First-principles data

At the SevenNet-0 (machine-learned potential) level, ReW3S6Se2 [P3m1] (remark: doubtful: it includes the strain energy of another functional's geometry) shows an energy of mixing from W2S3Se and Re2S3Se in the P3m1 structure of 6.775 meV/atom.